Calculated properties

At the GFN1-xTB (tight binding) level, AlIn2P2As (space group I-4m2, #119) ((001) biaxial strain, ε = +0.8%) shows an atomic volume of 25 Å³ per atom.

At the TM level, Al6As5Sb (space group P-4m2, #115) (at 3 GPa) shows an atomic volume of 23 Å³ per atom.